First-principles data

- orthorhombic SrPb3S4 (Cmmm, no. 65): mBJ theoretical E_gap 1.46 eV
- trigonal RbCaSbCl6 (P312, no. 149): DFT-PBEsol theoretical E_gap 3.53 eV
- BaLuO6I (P312), +3% biaxial strain in the (0001) plane: DFT (r2SCAN) theoretical E_gap 2.63 eV
- tetragonal RbLiMgCl4 (I4mm, no. 107): DFT-PBEsol theoretical E_gap 4.06 eV